First-principles data

Calculations on LuSi₃O (P3̄m1, #164) with r²SCAN+rVV10 yield a density of 5.18 g/cc, an energy relative to the most stable decomposition products of 22 meV per atom and a cohesive energy Ec of 5.78 eV/atom. Calculations on SnTiSi₂Se₆ (R3, #146) with r²SCAN+rVV10 yield a density of 4.67 g/cc and a cohesive energy Ec of 4.09 eV/atom. Calculations on Mo₂SeS₃ (P3m1, #156) with full matrix elements in PBEsol, on HSE06's bands yield a hole mobility calculated with full matrix elements of 330 cm² V⁻¹ s⁻¹. With r2SCAN, we obtain for Al₄Si₃O₁₂ (I4₁22, #98) a formation energy of -3.08 eV/atom.